DFT results

Task: estimate the DFT-r2SCAN result for the Mn(Ga)-Mg(Ga) complex in wurtzite GaN (charge -1, Cs symmetry, local vibrational mode: the highest of 4, mainly a stretch of N-Mg, in a phonon gap) (remark: its lab check passed, but had no case like this).
Answer: isotope shift of the harmonic wavenumber (²⁶Mg in place of ²⁴Mg at the defect's Mg) -2.2 cm-1

Q: What does DFT-r2SCAN give for the Y(Zr)-N(O) complex in monoclinic ZrO2 (charge +4, at a 3-fold site of O, C1 symmetry, local vibrational mode: the highest of 3, mainly a stretch of O-N) (remark: its lab check passed, but had no case like this; the structure may be metastable in r2SCAN)?
A: The isotope shift of the harmonic wavenumber (¹⁵N in place of ¹⁴N at the defect's N) is -24.9 cm-1 and the isotope shift of the harmonic wavenumber (¹⁸O in place of ¹⁶O at an O 1.25 Å from the defect's N) is -30.1 cm-1.

Q: What does DFT-r2SCAN give for the Si(Ga)-Mg(Ga) complex in zinc-blende GaAs (charge 0, Cs symmetry, local vibrational mode: the 3rd highest of 6)?
A: The isotope shift of the harmonic wavenumber (³⁰Si in place of ²⁸Si at the defect's Si) is -10.0 cm-1.

Q: What does DFT-r2SCAN give for the V(Zn)-S(O) complex in wurtzite ZnO (charge -2, Cs symmetry, local vibrational mode: the 2nd highest of 4 found about its light atoms, in a phonon gap) (remark: its lab check passed, but had no case like this)?
A: The isotope shift of the harmonic wavenumber (³⁴S in place of ³²S at the defect's S) is -6.0 cm-1.

Task: estimate the DFT-r2SCAN result for the N(O)-Al(Y) complex in cubic Y2O3 (charge +4, C1 symmetry, local vibrational mode: the 6th highest of 6) (remark: its lab check passed, but had no case like this).
Answer: isotope shift of the harmonic wavenumber (¹⁵N in place of ¹⁴N at the defect's N) -2.8 cm-1

Task: estimate the DFT-r2SCAN result for N on O's site next to Si on La's site in hexagonal La2O3 in P-3m1 (charge +2, at a 4-fold site of O, C1 symmetry, local vibrational mode: the 4th highest of 5) (remark: its lab check passed, but had no case like this).
Answer: isotope shift of the harmonic wavenumber (³⁰Si in place of ²⁸Si at the defect's Si) -9.3 cm-1, isotope shift of the harmonic wavenumber (¹⁵N in place of ¹⁴N at the defect's N) -1.1 cm-1 and isotope shift of the harmonic wavenumber (¹⁸O in place of ¹⁶O at an O 1.66 Å from the defect's Si) -17.3 cm-1

Q: What does DFT-r2SCAN give for the H(i)-Li(Mg) complex in rock-salt MgO (charge 0, Cs symmetry, local vibrational mode: the highest of 2, mainly a stretch of O-H) (remark: rough, as the stretch pulls hard on its neighbours)?
A: The isotope shift of the harmonic wavenumber (D in place of the defect's H) is -951.0 cm-1, the harmonic H/D wavenumber ratio (D in place of the defect's H) is 1.373 and the isotope shift of the harmonic wavenumber (¹⁸O in place of ¹⁶O at an O 0.97 Å from the defect's H) is -11.7 cm-1.

Q: What does DFT-r2SCAN give for the H(i)-Ta(Hf) complex in polar orthorhombic HfO2 in Pca21 (charge -3, C1 symmetry, local vibrational mode: the 2nd highest of 3)?
A: The isotope shift of the harmonic wavenumber (D in place of the defect's H) is -371.5 cm-1 and the harmonic H/D wavenumber ratio (D in place of the defect's H) is 1.389.

Task: estimate the DFT-r2SCAN result for the S(Ge)-B(Ge) complex in diamond-cubic Ge in Fd-3m (at the measured lattice, charge +1, C3v symmetry, local vibrational mode: the 2nd highest of 2).
Answer: isotope shift of the harmonic wavenumber (¹⁰B in place of ¹¹B at the defect's B) 13.0 cm-1 and isotope shift of the harmonic wavenumber (³⁴S in place of ³²S at the defect's S) -0.2 cm-1

Task: estimate the DFT-r2SCAN result for the V(S)-C(S) complex in 2H-MoS2 (2H polytype, at the measured lattice, charge -1, Cs but nearly C3v symmetry, local vibrational mode: the 3rd highest of 3).
Answer: isotope shift of the harmonic wavenumber (¹³C in place of ¹²C at the defect's C) -14.6 cm-1

Q: What does DFT-r2SCAN give for the H(i)-O(P) complex in zinc-blende GaP (charge 0, C3v symmetry, local vibrational mode: the 2nd highest of 4, shared by the defect's O and H, 2-fold degenerate) (remark: the cell may be too small)?
A: The isotope shift of the harmonic wavenumber (¹⁸O in place of ¹⁶O at the defect's O) is -5.4 cm-1.